Computed values

formula	symmetry	theory	wire-grid polarisation extinction ratio for 193 nm light [dB]	wire-grid polarizer transmittance at 193 nm [%]
Sr2GaNbO6	I4/m	Meep, on r2SCAN+U with the gap of HSE06	42.7	28
SnLiP	R-3m	Meep, on r2SCAN+rVV10	12.3	29
TmCrO3	Pnma	Meep, on r2SCAN with the gap of HSE06	10.9	47
CaAuGa	Pnma	Meep, on r2SCAN	11.9	24
Cu3Ti4O12	Immm	Meep, on r2SCAN+U with the gap of HSE06	14.0	27
langasite-type STGS	-	Meep, on r2SCAN with the gap of HSE06	6.4	67
NiBiSe	P2<sub>1</sub>3	Meep, on r2SCAN+rVV10	19.4	29
Ge<sub>2</sub>As<sub>2</sub>Te<sub>5</sub>	P-3m1	Meep, on r2SCAN+D4 with the gap of HSE06	9.2	22